Simulation summary

WC gives La incorporated on the Lu sublattice (LaLu) in fergusonite NbLuO4 (1 out of 4) (remark: doubtful: it includes the strain energy of another functional's geometry) a substitution energy of 0.38 eV.
LDA gives the (0 1 0) facet of orthorhombic CuIrB (Fdd2) (9.9 Å slab) a work function of 5.36 eV.